DFT results

In:MgZnO2 (Pmc2₁) at [In] = 6.6×10²⁰ cm⁻³, i.e. 3.12% of the Zn sites, ordered alloy, periodic array of neutral dopants, at the undoped r2SCAN lattice, no spin-orbit coupling / TASK on r²SCAN geometries (remark: not checked against measurements) / electron Fermi energy (EF − Ec) with the donors replaced by host atoms and their electrons compensated by jellium 0.691 eV